DFT results

Q: What does transition-state theory on ωB97M-V//r2SCAN+rVV10 give for the reaction O-H* + Ru(acac)2(CO)2 → O-Ru(acac)(CO)2* + Hacac (Ru(acac)2(CO)2 = bis(acetylacetonato)dicarbonylruthenium) at a full inhibitor layer of acetic acid (bound by AcOH + OH* → C2H3O2* + H2O; 3.4 per nm²) on a-SiO<sub>2</sub> slab with 4.1 surface OH per nm² (1.45 nm² slab cell, gas phase at 10 Pa) (remark: not checked against measurements; crowded by its periodic images; from a constrained structure, not a true saddle; one patch of a glass that a learned potential made; other bonds change too; the slab has a lower form; with estimated vibrations)?
A: The log10 of the rate constant of the reaction from the adsorbed state in s⁻¹ (250 °C) is -10.2.